Q: What does SevenNet-l3i5 (machine-learned potential) give for AlScSi (I4_1md)?
A: The E_f is -0.46 eV/atom.

Q: What does HSE give for In4Sn2SeS (I-4)?
A: The E_f is -0.26 eV/atom.

Task: estimate the RPA@r²SCAN result for ScTaO4 (scandium orthotantalate) (I-4m2).
Answer: E_f -3.39 eV/atom

Task: estimate the PET-MAD-S 1.6 (machine-learned potential) result for Zn5MgS2Se2Te2 (P1).
Answer: E_f -0.88 eV/atom

Q: What does DFT-LDA give for ZrHfB4 (Pmmm)?
A: The E_f is -1.10 eV/atom.

Task: estimate the rVV10 result for Pt2SnS2Se4 (Cm).
Answer: E_f -0.40 eV/atom

Q: What does r²SCAN give for In2Mg (P-62m)?
A: The E_f is -0.04 eV/atom.

Q: What does PET-OMat-S (machine-learned potential) give for ZnPt6Sb (Fm-3m)?
A: The E_f is -0.29 eV/atom.

Q: What does vdW-DF3-opt2 give for Au2SrTe2 (I4/mmm)?
A: The E_f is -0.52 eV/atom.

Task: estimate the BLYP result for W2SrO6 (C2/m).
Answer: E_f -2.61 eV/atom

Q: What does OFR2 give for Si5C3Sn2 (Imm2)?
A: The E_f is 0.21 eV/atom.

Task: estimate the GGA-PBEsol result for Ga3Rh2PtSc3 (P-62m).
Answer: E_f -0.93 eV/atom

Task: estimate the GGA-PBEsol result for MgBaAs2 (P-6m2).
Answer: E_f -0.70 eV/atom

Task: estimate the SOGGA result for Hg3BeTe4 (P-43m).
Answer: E_f -0.14 eV/atom

Task: estimate the AM05 result for GaCu2Rh (P4/mmm).
Answer: E_f -0.33 eV/atom

Task: estimate the PET-OMat-S (machine-learned potential) result for Sn7Ge4Si (P3m1).
Answer: E_f 0.09 eV/atom